Computed values

crystal	space group	case	theory	surface energy γ [J m⁻²]
CaPt4Si2(311) slab	P4_2/mnm, no. 136	-	r²SCAN	1.44
Sb2OF8(012) slab	P2/c, no. 13	-	r²SCAN+rVV10	0.16
C15 TaV2(111) slab	Fd-3m, no. 227	-	r²SCAN	2.92
Nb6Si5	Ibam	(121) surface	r²SCAN	2.14
Li2CaGeO4(001) slab	I-42m, no. 121	-	r²SCAN+rVV10	1.10
Co3Al2Si(102) slab	P4/mmm, no. 123	-	r²SCAN	2.36
SrAl2O4	P21	(011) surface	r²SCAN	1.48
Ta2Cu(110) slab	I4/mcm, no. 140	-	r²SCAN	2.80
Nb5Si2As(103) slab	I4/mcm, no. 140	-	r²SCAN+rVV10	2.62
MgCu2-type ScAl2(110) slab	-	-	r²SCAN+rVV10	1.66
Re4As5S4	F-43m	(100) surface	r²SCAN+rVV10	0.92
Zn2TiO4	Imma	(110) surface	r²SCAN	1.00